We ran r²SCAN+rVV10 on a substrate-free Hf₀.₅Zr₀.₅O₂ film with a thickness of 6 cation layers, cut parallel to the (010) plane of the polar Pca21 crystal (polar axis c, Hf and Zr in alternate planes, at -1.5% biaxial strain, bare) (remark: not checked against measurements; it may have no barrier to the lower form; only metastable) and found that its surface energy (mean of both faces, relative to the equally strained crystal) is 2.28 J m-2, its relative energy (unstrained monoclinic P21/c bulk taken as zero) is 669.0 meV per cation, its excess energy over the most stable geometry identified for the same slab is 147 meV per cation and its absolute vacuum-level difference between the two surfaces is 0.00 eV.